First-principles data

Crystal  Symmetry  Case  Theory  Substitution energy [eV]
Ti2WSiC4  Pm  germanium-on-carbon substitution (Ge_C) (next to 1 Si, 2 Ti and 1 W), sublattice concentration 1/16  GGA-PBEsol  1.67
mercury zinc sulfide (HgZn3S4)  P-43m  silver-on-mercury substitution (Ag_Hg), sublattice concentration 1/4  r2SCAN+D3(BJ)-ATM+SOC  1.06